According to DFT (r2SCAN), A15 trimolybdenum silicide [Pm-3n] (slab: large) (remark: +2.80 eV on another face) has a r2SCAN-calculated ΔΔE_ads(C − O) of 3.34 eV.
At the DFT (r2SCAN) level, trigonal WAlGe [P3212] (slab: large) (remark: +3.38 eV on another face) shows a r2SCAN-calculated ΔΔE_ads(C − O) of 3.08 eV.
At the DFT (r2SCAN) level, orthorhombic MoGaGe [Fdd2] (slab: large) (remark: +2.98 eV on another face) shows a r2SCAN-calculated ΔΔE_ads(C − O) of 2.43 eV.